Computed values

[DFT (PBEsol)] intermetallic Pd4Ni [I4/mmm] (remark: doubtful: two programs disagree under PBEsol): mean density of states in a window of roughly ±0.2 eV centred on EF = 1.638 states/eV per atom
[HSE06 hybrid DFT] Sn3Te [P4/mmm], (110) surface, 9.2 Å film (remark: doubtful): mean density of states in a window of roughly ±0.2 eV centred on EF = 0.420 states/eV per atom
[r2SCAN meta-GGA] yttrium nickel aluminum silicide Y2NiAl4Si2 [I4/mmm], (001) surface plane, 9.5-Å-thick slab: mean density of states in a window of roughly ±0.2 eV centred on EF = 0.642 states/eV per atom
[DFT-LDA] Sc3SeS2 (001) surface [Immm], 5.6-Å-thick slab: mean density of states in a window of roughly ±0.2 eV centred on EF = 0.874 states/eV per atom
[DFT (PBEsol)] calcium tin selenide CaSn4Se6, (100) slab, ~9 Å thick, indexed on the ordered crystal's axes, outermost Se replaced by Te: mean density of states in a window of roughly ±0.2 eV centred on EF = 0.367 states/eV per atom
[DFT (PBEsol)] lanthanum platinum arsenide La2PtAs2 [P63/mmc]: mean density of states in a window of roughly ±0.2 eV centred on EF = 0.211 states/eV per atom, arithmetic mean of the Voigt and Reuss shear moduli = 41.39 GPa, Young's modulus (Voigt–Reuss–Hill average) = 108.4 GPa, elastic stiffness constant C11 = 159.1 GPa, elastic stiffness constant C12 = 88.35 GPa, elastic stiffness constant C13 = 63.22 GPa
[DFT-LDA] intermetallic SrCaPtAl (11-20) surface [R3m], 10.8-Å-thick slab: mean density of states in a window of roughly ±0.2 eV centred on EF = 0.766 states/eV per atom
[DFT (PBEsol)] barium strontium platinum silicide BaSrPtSi [R3m], (11-20) surface plane, 10.7-Å-thick slab: mean density of states in a window of roughly ±0.2 eV centred on EF = 0.816 states/eV per atom
[BEEF-vdW] intermetallic In2Sn [C2/m]: mean density of states in a window of roughly ±0.2 eV centred on EF = 0.467 states/eV per atom
[DFT-LDA] intermetallic RhPdNiAl (110) surface [F-43m], 8.4-Å-thick slab: mean density of states in a window of roughly ±0.2 eV centred on EF = 1.216 states/eV per atom, spin polarization ratio near the Fermi energy = -46.20 %, highest spin moment of any atom = 0.539 Bohr magnetons
[MVS] Hf2Nb3C2N3 (100) surface [C2/m], 9.2-Å-thick slab: mean density of states in a window of roughly ±0.2 eV centred on EF = 0.478 states/eV per atom
[HSE12s] intermetallic ScZrBi, (001) slab, ~8 Å thick, indexed on the ordered crystal's axes, outermost Sc replaced by Hf: mean density of states in a window of roughly ±0.2 eV centred on EF = 0.888 states/eV per atom
[r2SCAN meta-GGA] intermetallic ScIrAl2 [Cmcm]: mean density of states in a window of roughly ±0.2 eV centred on EF = 0.527 states/eV per atom
[optPBE-vdW] IrIn3 [Cmcm]: mean density of states in a window of roughly ±0.2 eV centred on EF = 0.397 states/eV per atom
[HSEsol] intermetallic ZrIrCuAl (110) surface [F-43m], 8.9-Å-thick slab: mean density of states in a window of roughly ±0.2 eV centred on EF = 0.407 states/eV per atom
[mBEEF] intermetallic YZr3 (0001) surface [P63/mmc], 5.2-Å-thick slab: mean density of states in a window of roughly ±0.2 eV centred on EF = 1.642 states/eV per atom
[DFT (PBEsol)] hafnium gallium tin nitride Hf4GaSnN2 [P-6m2], (11-20) surface plane, 8.0-Å-thick slab: mean density of states in a window of roughly ±0.2 eV centred on EF = 0.458 states/eV per atom
[r2SCAN+SOC] hafnium palladium arsenide HfPdAs [P-62m], (10-10) surface plane, 5.7-Å-thick slab: mean density of states in a window of roughly ±0.2 eV centred on EF = 0.738 states/eV per atom
[HSE06 hybrid DFT] lanthanum zinc silicide LaZnSi [I41md]: mean density of states in a window of roughly ±0.2 eV centred on EF = 0.526 states/eV per atom
[DFT-LDA] intermetallic SrRuGa, (101) slab, thickness t ≈ 8 Å (ordered-cell indices) (remark: doubtful): mean density of states in a window of roughly ±0.2 eV centred on EF = 0.539 states/eV per atom
[HSE06 hybrid DFT] calcium lanthanum sulfide CaLaS2 [P4/mmm], (110) surface plane, 11.5-Å-thick slab: mean density of states in a window of roughly ±0.2 eV centred on EF = 0.280 states/eV per atom
[DFT (PBEsol)] vanadium boride V3B2 [P4/mbm], (101) surface plane, 7.9-Å-thick slab: mean density of states in a window of roughly ±0.2 eV centred on EF = 0.636 states/eV per atom
[r2SCAN+rVV10] Ta8Ni [I4/mmm], (110) surface, 13.5 Å film: mean density of states in a window of roughly ±0.2 eV centred on EF = 1.060 states/eV per atom
[MGGAC] titanium tantalum germanide Ti2TaGe [P4/mmm], (110) surface plane, 7.0-Å-thick slab: mean density of states in a window of roughly ±0.2 eV centred on EF = 0.828 states/eV per atom